Calculated properties

sinoite (Si2N2O), defect pair of carbon on the nitrogen site and antisite nitrogen on the oxygen sublattice, charge -1, spin 1/2, about C1 symmetry, nucleus: Si with 1 O at 1.63 Å, 2 N at 1.73 Å and 1 C at 1.79 Å, 1.79 Å from the atom with the most spin by hybrid DFT (HSE06) (remark: the isotropic part lacks core polarization) → ²⁹Si a_iso 34.6 MHz, ²⁹Si dipolar hyperfine coupling T (A∥ = a_iso + 2T) -1.63 MHz
beta-Si3N4, technetium on the silicon site, charge -2, spin 1/2, about C1 symmetry, nucleus: Si with 4 N at 1.64 to 1.77 Å, 3.03 Å from the atom with the most spin by PBEsol on HSE06 geometries (remark: the isotropic part lacks core polarization) → ²⁹Si a_iso -15.2 MHz, ²⁹Si dipolar hyperfine coupling T (A∥ = a_iso + 2T) -1.41 MHz